Crystal; Symmetry; Theory; Remark; Energy of mixing from In2GaSb3 and In2GaP3 in the C2/m structure [meV/atom]
GaIn₂SbP₂; C2/m; PET-OMat-S (machine-learned potential); doubtful; 13.97